- rhombohedral Ba₂Zr₂V₃O₁₂ (R3̄): PBEsol formation energy -2.87 eV/atom